| formula | space group | case | method | remark | result |
|---|---|---|---|---|---|
| Y2NiZn | Fm-3m | - | DFT (LDA) | - | density of states within about 0.2 eV of the Fermi energy 0.594 states/eV per atom; average Fermi velocity 4.038 10⁵ m/s |
| cubic BiCaPd | F-43m, No. 216 | (110) facet, 11.8 Å slab | MS-PBEl | doubtful: it includes the strain energy of another functional's geometry | surface energy σ 0.67 J/m2 |
| CuInGa3 | P21/m | (010) surface, 7.8 Å film | r2SCAN+SOC | - | work function Φ 4.33 eV |
| Ta3Mo3C4 | P4mm | (110) surface, 4.4 Å film | PET-OMat-S (machine-learned potential) | - | surface energy σ 1.58 J/m2 |
| orthorhombic GaSb3SnZn | Imm2, No. 44 | neutral Sn antisite on the Ga site (Sn_Ga), vs. pure elements, 30 atoms/cell | MS-B86bl | doubtful: it includes the strain energy of another functional's geometry | E_form 0.64 eV |
| trigonal Pt4Se10Sn | P-3m1, No. 164 | - | HSE06+D3(BJ) | - | compression modulus 65 GPa |
| monoclinic FeS4V2 | C2/m, No. 12 | - | DFT-r2SCAN | - | density of states within about 0.4 eV of the Fermi energy 0.586 states/eV per atom; spin polarisation near the Fermi level -40.21 %; largest atomic spin magnetic moment 3.281 μ_B; ΔE_mix vs. C2/m V3S4 and C2/m Fe3S4 -3.180 meV atom⁻¹ |
| orthorhombic Ag3Al2Au8 | Cmmm, No. 65 | Si on the Al site (Si_Al), substitution level 1/4 | DFT-HSE06 | - | density of states within about 0.4 eV of the Fermi energy 0.263 states/eV per atom |
| Cu3AsS4 | Pmn21 | Fe substituting for Cu (site 1 of 2), 1 in 12 | r2SCAN+rVV10 | - | total spin magnetic moment of the cell 3.063 μ_B; largest atomic spin magnetic moment 3.172 μ_B |
| tetragonal AuIn2Sc3 | P4/mmm, No. 123 | Sn on the In site (Sn_In), substitution level 1/8 | DFT-HSE06 | doubtful: it includes the strain energy of another functional's geometry | energy of substitution -0.18 eV |
| In9Sn2Bi | P4/mmm | neutral In vacancy (site 1 of 4), 24-atom cell, from the pure elements | DFT-PBEsol | - | E_form 0.45 eV |
| orthorhombic HfO8SiTi2 | Imm2, No. 44 | neutral vacant Ti site (Va_Ti) (site 2 of 2), simulation box of 48 atoms | SCAN+rVV10 | doubtful: the cell's symmetry or starting geometry may have kept it from a lower structure | largest atomic spin magnetic moment 0.544 μ_B |
| BSi2P | I-42d | (110) surface, 12.3 Å film | DFT-PBEsol | - | surface energy σ 1.85 J/m2 |
| tetragonal CIn2Ti4 | I4_1/amd, No. 141 | (001) facet, 6.4 Å slab | DFT-HSE06 | doubtful: it includes the strain energy of another functional's geometry | surface energy σ 1.14 J/m2 |
| Pd10Au2InBi3 | Pmmm | - | DFT-r2SCAN | - | V/N 17.5 Å3/atom |
| rhombohedral Al6C3N2 | R-3m, No. 166 | Ga on the Al site (Ga_Al) (next to 3 C), substitution level 1/24 | DFT (LDA) | doubtful: it includes the strain energy of another functional's geometry | energy of substitution 1.35 eV |
| tetragonal As2CeNi2 | P4/nmm, No. 129 | neutral vacant Ni site (Va_Ni) (5-fold site), simulation box of 30 atoms | DFT-PBEsol | - | mean outward displacement of first-shell atoms from the defect site -0.059 angstrom; largest displacement magnitude among host-lattice atoms 0.070 angstrom |
| Zr3FeN | Cmcm | - | DFT-PBEsol | - | V/N 15.6 Å3/atom |
| trigonal Au5CuSn6 | P-31m, No. 162 | - | MACE-MPA-0 (machine-learned potential) | without LO-TO splitting | highest phonon wavenumber at q = 0 (without LO–TO splitting) 168 cm⁻¹ |
| Sc2Co3Ga | P63/mmc | (10-10) surface, 12.9 Å film | DFT-r2SCAN | - | density of states within about 0.2 eV of the Fermi energy 0.628 states/eV per atom; spin polarisation near the Fermi level -22.65 %; largest atomic spin magnetic moment 1.860 μ_B |
| cubic Co2GaV | Fm-3m, No. 225 | (110) facet, 6.0 Å slab | DFT-PBEsol | - | work function Φ 4.77 eV |
| monoclinic Ga8SSe2Te5 | Pm, No. 6 | - | HSE06+D3(BJ) | doubtful: it includes the strain energy of another functional's geometry | ΔE_mix vs. Pm Ga8Te5Se3 and Pm Ga8Te5S3 2.127 meV atom⁻¹ |
| tetragonal ordered Zr0.5Ti0.5O2 | P-42_1m, No. 113 | (100) facet, 7.1 Å slab | DFT-PBEsol | - | valence band maximum below the vacuum level 7.50 eV |
| tetragonal HfN3Y2 | I4/mmm, No. 139 | La on the Y site (La_Y), substitution level 1/10 | optB88-vdW | doubtful: it includes the strain energy of another functional's geometry | energy of substitution 1.88 eV |